crystal & space group & case & theory & lowest optical phonon at the zone centre (negative if imaginary) [cm⁻¹] \\
\hline
WSTe & No. 187 & -1.2% isotropic strain within the (0001) plane & PET-MAD-S 1.6+D3(BJ) (machine-learned potential) & 26.57 \\
Pb2ZnS2Se & P3m1 & - & DFT (LDA) & 42.56 \\